DFT results

When MgCd2HgSTe3 in Pm is calculated with M06-2X, the calculated smallest direct gap is 2.975 eV.